YSc5AlN7 in Cm, #8 / DD-r²SCANH / calculated widest gap near the Fermi level 1.256 eV / calculated gap between filled and empty levels 1.256 eV
AlB6N7 in C2, #5, v(Al)^× defect, 56-atom cell / HISS / calculated widest gap near the Fermi level 2.939 eV / calculated gap between filled and empty levels 2.365 eV / net spin moment of the cell 3 μB / largest spin moment on one atom 0.483 μB
RaSrNiWO6 in F-43m, #216, N(O) defect, 1 in 24 / DD-RSH-CAM (remark: not the ground state; doubtful: the moment doesn't fit the electron count, so bands are partly filled on this k-mesh) / calculated widest gap near the Fermi level 3.054 eV / calculated gap between filled and empty levels 0.000 eV / net spin moment of the cell 8 μB / largest spin moment on one atom 1.867 μB
Te2Se, neutral Te vacancy (6-fold site) in a sheet, 48-atom cell / HSE (remark: doubtful: the cells may differ in a second way, such as a distortion that only some of them made, so their differences needn't come from the stated change) / calculated widest gap near the Fermi level 1.313 eV / calculated gap between filled and empty levels 1.313 eV